DFT results

When C7H5IO2 (space group P21) (at 1.5 GPa) is calculated with r2SCAN+rVV10+SOC, the hole eff. mass (directional harmonic avg.) is 1.426 m_e.